Task: estimate the TASK result for monoclinic ordered PtSi₀.₇₅Ge₀.₂₅ (Pm) (-3% axial strain along [001] at fixed cross-section).
Answer: D(E) averaged from about 0.2 eV below to about 0.2 eV above EF 0.209 states/eV per atom

Task: estimate the SCAN result for hexagonal Zr₂CSb (P6₃/mmc).
Answer: D(E) averaged from about 0.2 eV below to about 0.2 eV above EF 0.483 states/eV per atom

Task: estimate the HSE06 hybrid DFT result for cubic CaPdAg₄ (F4̄3m).
Answer: D(E) averaged from about 0.2 eV below to about 0.2 eV above EF 0.246 states/eV per atom, G_VRH 29.93 GPa, Young's modulus E in the Hill approximation 79.28 GPa, elastic stiffness c11 108.7 GPa, elastic stiffness c12 58.61 GPa and elastic stiffness c44 33.71 GPa

Task: estimate the v2-sregTM result for MgMoRh2 (P4/mmm).
Answer: D(E) averaged from about 0.2 eV below to about 0.2 eV above EF 0.697 states/eV per atom

Task: estimate the HISS result for monoclinic Ag₂CuSn (P2/m) (at the lattice parameters of Ag₂CuAl).
Answer: D(E) averaged from about 0.2 eV below to about 0.2 eV above EF 0.232 states/eV per atom and mean Fermi speed 11.17 10⁵ m/s

Q: What does GGA-PBEsol give for Cu3AuSn2 (P-3m1)?
A: The D(E) averaged from about 0.2 eV below to about 0.2 eV above EF is 0.349 states/eV per atom, the intraband plasma frequency ωp (isotropic average) is 6.786 eV, the bare in-plane plasma frequency ωp,ab is 6.862 eV, the free-carrier plasma energy in the c direction is 6.632 eV, the direction-averaged ρλ is 10.19 10⁻¹⁶ Ω m² and the product of resistivity and electron mean free path in the ab plane is 10.00 10⁻¹⁶ Ω m².

Task: estimate the AM05 result for ZrRu3Si2 (P6/mmm).
Answer: D(E) averaged from about 0.2 eV below to about 0.2 eV above EF 0.780 states/eV per atom

Task: estimate the HSE06 hybrid DFT result for orthorhombic cobalt monoboride (CoB) (Pnma) (sheared by +4.5% between the [001] and [010] axes).
Answer: D(E) averaged from about 0.2 eV below to about 0.2 eV above EF 0.042 states/eV per atom, strain energy 11.38 meV/atom and tangential stress 10.88 GPa

Task: estimate the WC result for tetragonal dinickel boride (Ni₂B) (I4/mcm) (under biaxial strain of +2% in the (001) plane, other dimensions fixed).
Answer: D(E) averaged from about 0.2 eV below to about 0.2 eV above EF 0.661 states/eV per atom

Task: estimate the SCAN+rVV10 result for LaPtNiAl (R3m).
Answer: D(E) averaged from about 0.2 eV below to about 0.2 eV above EF 0.571 states/eV per atom and mean Fermi speed 4.798 10⁵ m/s

Q: What does GGA-PBEsol give for hexagonal manganese mononitride (MnN) (P6̄2m)?
A: The D(E) averaged from about 0.2 eV below to about 0.2 eV above EF is 0.724 states/eV per atom, the spin polarization near EF is 62.53 % and the max. atomic spin moment ms is 2.204 μ_B.
As measured, MnN (θ, tetragonally distorted rocksalt, I4/mmm) has an ordered moment of 3.3 μB (for Mn, 298 K, neutron powder diffraction).

Task: estimate the MS1 result for tetragonal ordered Sn₀.₃Si₀.₇ (I4̄m2).
Answer: D(E) averaged from about 0.2 eV below to about 0.2 eV above EF 0.093 states/eV per atom

Task: estimate the GGA-PBEsol result for FeAs2 (I4/mcm).
Answer: D(E) averaged from about 0.2 eV below to about 0.2 eV above EF 0.623 states/eV per atom

Task: estimate the GGA-PBEsol result for tetragonal ordered Ta₁.₅Nb₀.₅Mo (P4/mmm).
Answer: D(E) averaged from about 0.2 eV below to about 0.2 eV above EF 0.931 states/eV per atom, G_VRH 64.80 GPa, Young's modulus E in the Hill approximation 177.3 GPa, elastic stiffness c11 347.9 GPa, elastic stiffness c12 163.7 GPa and elastic stiffness c13 166.9 GPa

Task: estimate the DFT-LDA result for rhombohedral MoPd₄ (R3̄m) ((0001) plane strained biaxially by -0.75%).
Answer: D(E) averaged from about 0.2 eV below to about 0.2 eV above EF 1.320 states/eV per atom

Task: estimate the r2SCAN meta-GGA result for trigonal Rh₃Ge₂ (P3̄m1).
Answer: D(E) averaged from about 0.2 eV below to about 0.2 eV above EF 0.269 states/eV per atom, intraband plasma frequency ωp (isotropic average) 5.235 eV, bare in-plane plasma frequency ωp,ab 5.313 eV, free-carrier plasma energy in the c direction 5.073 eV, direction-averaged ρλ 14.59 10⁻¹⁶ Ω m² and product of resistivity and electron mean free path in the ab plane 14.67 10⁻¹⁶ Ω m²

Task: estimate the DFT-LDA result for cubic HfPdCu₄ (F4̄3m).
Answer: D(E) averaged from about 0.2 eV below to about 0.2 eV above EF 0.431 states/eV per atom

Q: What does BLYP give for cubic Li₂CuBi (F4̄3m)?
A: The D(E) averaged from about 0.2 eV below to about 0.2 eV above EF is 0.051 states/eV per atom.

Task: estimate the optB88-vdW result for orthorhombic BaSrIr₂Ge₆ (Amm2).
Answer: D(E) averaged from about 0.2 eV below to about 0.2 eV above EF 0.372 states/eV per atom

Task: estimate the TPSS result for IrLiIn2 (Fm-3m).
Answer: D(E) averaged from about 0.2 eV below to about 0.2 eV above EF 0.366 states/eV per atom and mean Fermi speed 8.979 10⁵ m/s

Task: estimate the TM result for cubic ScAg₂Zn (Fm3̄m).
Answer: D(E) averaged from about 0.2 eV below to about 0.2 eV above EF 0.593 states/eV per atom and mean Fermi speed 5.205 10⁵ m/s

Task: estimate the DFT-LDA result for cubic TaRuNiZn (F4̄3m).
Answer: D(E) averaged from about 0.2 eV below to about 0.2 eV above EF 0.725 states/eV per atom and mean Fermi speed 3.451 10⁵ m/s

Task: estimate the DFT-LDA result for ZrV2S3Se3 (P3m1).
Answer: D(E) averaged from about 0.2 eV below to about 0.2 eV above EF 0.522 states/eV per atom, spin polarization near EF 52.88 % and max. atomic spin moment ms 0.996 μ_B

Q: What does r2SCAN meta-GGA give for Ti2Sn (P63/mmc) (at 8 GPa) (remark: doubtful: the average over energy may be far from the value at the Fermi level itself, and can even change the other way)?
A: The D(E) averaged from about 0.2 eV below to about 0.2 eV above EF is 0.417 states/eV per atom.

Task: estimate the HSE06 hybrid DFT result for orthorhombic ordered Ta₁.₅Nb₁.₅Ir (Pmm2).
Answer: D(E) averaged from about 0.2 eV below to about 0.2 eV above EF 0.328 states/eV per atom

Task: estimate the HSE06 hybrid DFT result for rocksalt titanium monocarbide (under uniaxial strain of +2% in the [111] direction).
Answer: D(E) averaged from about 0.2 eV below to about 0.2 eV above EF 0.102 states/eV per atom, strain energy 5.966 meV/atom and stress along the uniaxial loading direction (positive for tension) 9.890 GPa

Q: What does WC give for tetragonal TiRhCu₂ (P4/mmm)?
A: The D(E) averaged from about 0.2 eV below to about 0.2 eV above EF is 0.989 states/eV per atom and the mean Fermi speed is 2.256 10⁵ m/s.

Task: estimate the GGA-PBEsol result for orthorhombic MoWB (Cmcm) (at the lattice parameters of NbWB).
Answer: D(E) averaged from about 0.2 eV below to about 0.2 eV above EF 0.441 states/eV per atom and direction-averaged ρλ 10.67 10⁻¹⁶ Ω m²

Task: estimate the HISS+SOC result for BaZrPt (P4/nmm).
Answer: D(E) averaged from about 0.2 eV below to about 0.2 eV above EF 0.853 states/eV per atom

Task: estimate the GGA-PBEsol result for tetragonal WTaMoRu (P4mm) (at the lattice parameters of TiTaMoRu).
Answer: D(E) averaged from about 0.2 eV below to about 0.2 eV above EF 0.664 states/eV per atom, mean Fermi speed 3.720 10⁵ m/s, intraband plasma frequency ωp (isotropic average) 4.176 eV, bare in-plane plasma frequency ωp,ab 4.343 eV, free-carrier plasma energy in the c direction 3.820 eV and direction-averaged ρλ 12.45 10⁻¹⁶ Ω m²

Task: estimate the r2SCAN meta-GGA result for trigonal MgIr₂Sn₂ (P3̄m1) ((112̄0) plane strained biaxially by +0.75%).
Answer: D(E) averaged from about 0.2 eV below to about 0.2 eV above EF 0.375 states/eV per atom, strain energy 1.560 meV/atom and ⟨σ∥⟩ (tension positive) 1.768 GPa

Task: estimate the GGA-PBEsol result for tetragonal ZrHfMo (I4mm).
Answer: D(E) averaged from about 0.2 eV below to about 0.2 eV above EF 1.496 states/eV per atom, mean Fermi speed 3.082 10⁵ m/s, intraband plasma frequency ωp (isotropic average) 5.176 eV, bare in-plane plasma frequency ωp,ab 5.732 eV, free-carrier plasma energy in the c direction 3.829 eV and direction-averaged ρλ 6.934 10⁻¹⁶ Ω m²